Simulation summary

Fm-3m RbBr(100) on Fm-3m BaSe(100) by r²SCAN+rVV10 -> work of interfacial separation 0.524 J m⁻², shortest interatomic distance across the interface 3.39 angstrom, potential step due to the interface dipole -0.675 eV